DFT results

Task: estimate the r²SCAN+SOC result for Ni2GeS4 (Fd-3m) (-1.5% biaxial strain in the (001) plane).
Answer: volume 16.6 Å³/atom

Task: estimate the mBEEF result for Sr4O3 (R-3m) (at 4 GPa).
Answer: volume 20.4 Å³/atom

Q: What does GGA-PBEsol give for ordered Hf₀.₆Ti₀.₄O₂ (R3̄m, no. 166)?
A: The volume is 10.0 Å³/atom.

Q: What does DFT-LDA give for LaLiGa (P6₃/mmc, no. 194)?
A: The volume is 21.5 Å³/atom.